First-principles data

cubic diamond (carbon), Si(i) defect by HSE06 → distance between Si and its nearest neighbor C in the +1 charge state 1.70 Å, distance between Si and its nearest neighbor C in the 0 charge state 1.70 Å, distance between Si and its nearest neighbor C in the -1 charge state 1.64 Å, distance between Si and its nearest neighbor C in the -2 charge state 1.59 Å